DFT results

Q: What does DFT-HSE06 give for Zn2La2PSbO2 (P4mm) (+3% [100] uniaxial strain)?
A: The calculated smallest direct gap is 0.565 eV.

Task: estimate the DFT-HSE06 result for YPt3P (P4mm) (-3% biaxial strain in the (001) plane).
Answer: density of states within about 0.2 eV of the Fermi level 0.281 states/eV per atom, energy relative to the unstrained cell 32.18 meV/atom and mean in-plane stress, positive in tension -10.71 GPa

Q: What does DFT-PBEsol give for Ca2GaSn (P4/mmm)?
A: The bulk modulus is 41 GPa.

Task: estimate the vdW-DF-cx result for TaZr2Si2 (P4/mbm).
Answer: formation energy -0.88 eV/atom

Task: estimate the DFT-PBEsol result for Y2AgSn (P4/mmm).
Answer: bulk modulus 72 GPa

Q: What does PET-OMAD-S (machine-learned potential) give for PtSnMo6 (Pm-3)?
A: The transverse speed of sound in a polycrystal is 3.141 km/s and the elastic Debye temperature is 417.1 K.

Q: What does HSE06+BSE give for SrCa2Cl6 (P-62m)?
A: The refractive index at 589 nm with excitons is 1.979.

Task: estimate the GW (G0W0@HSE06) result for GaAl5SbAs5 (P3m1) (-1.5% biaxial strain in the (0001) plane).
Answer: calculated band gap 1.30 eV

Q: What does DFT (LDA) give for Y2ZnAl3 (P63/mmc)?
A: The volume is 18.8 Å³/atom.

Q: What does AM05 give for CdZn3RhSc (R3m)?
A: The hole mass (harmonic mean over directions) is 0.149 m_e.

Q: What does DFT-PBEsol give for CdBa3N2O (P4/mmm)?
A: The bulk modulus is 62 GPa.

Task: estimate the DFT-r2SCAN result for PbZnP2 (I-42d) ((001) biaxial strain, ε∥ = +3%, ε⊥ = 0).
Answer: energy relative to the unstrained cell 17.87 meV/atom and mean in-plane stress, positive in tension 3.737 GPa